Simulation summary

Sc3AgZn8 [#156] was studied in vdW-DF2 (remark: doubtful), where its ΔH_mix relative to ScZn2 (P63/mmc) and AgZn2 (P63/mmc) equals -36.11 meV/atom.